DFT results

Si3Ge2Sn (space group I-4m2, no. 119) / r2SCAN meta-GGA / CBM effective mass 0.28 m0